Q: What does LAK on r2SCAN geometries give for a Zn atom (neighbours O at 1.93, 2.06, 2.18 and 2.30 Å; H at 1.78 Å; nearest metal Zn at 2.82 Å; 1.78 Å from the defect) at an O vacancy holding one H (charge 0; as H on metal; the missing O was bonded to 1 Ga and 2 Zn; nearest metals Ga at 1.8 Å, Zn at 1.9 Å, Zn at 2.1 Å, Zn at 2.8 Å and Zn at 3.8 Å) in a-InGaZnO4 at a low density of 5.24 g/cm³ (remark: a learned potential made the glass; it may ionize in a larger cell; this form is never the stable one in HSE06)?
A: The net s spin on the atom (in its PAW sphere) is 0.012 electrons, the net p spin on the atom (in its PAW sphere) is 0.010 electrons and the net d spin on the atom (in its PAW sphere) is 0.006 electrons.